First-principles data

CrHfB4 (#55); r²SCAN; D(EF) 0.27 per eV per atom
MgCoSi3 (Cmmm); r²SCAN; D(EF) 0.38 per eV per atom